Computed values

1. AgCr2CuO4 in P-6m2: r²SCAN+U m_e* 3.00 m_0